SbSe2 (P-3m1, No. 164), reaction: release_Se
functional: the RPA on a reaction (on r2SCAN's orbitals, with some energies from r2SCAN+rVV10)
remark: from its rivals
ΔE (RPA) for Se(s) loss: -0.21 eV per Se atom